Calculated properties

a-InGaZnO4 model prepared by cooling at 3 K/ps, In atom (neighbours O at 2.07, 2.10, 2.14, 2.19 and 2.27 Å; nearest metal Zn at 3.02 Å; 4.21 Å from the defect) at an O vacancy (charge +1; the missing O was bonded to 1 In, 1 Ga and 1 Zn; nearest metals In at 1.8 Å, Ga at 2.2 Å, Zn at 2.2 Å, Zn at 2.8 Å and Ga at 3.0 Å) by HSE06 on r2SCAN geometries (remark: not checked against measurements; a learned potential made the glass; it may ionize in a larger cell; this method's Ga and In couplings were 30 to 70% too small in two measured radicals; the isotropic part lacks core polarization; this form is never the stable one in HSE06) → isotropic hyperfine parameter a for In-115 126 MHz, smallest-magnitude principal value of the ¹¹⁵In hyperfine tensor 125 MHz, principal hyperfine parameter Aii of ¹¹⁵In (second largest in magnitude) 125 MHz, principal value of A(¹¹⁵In) with the largest magnitude 128 MHz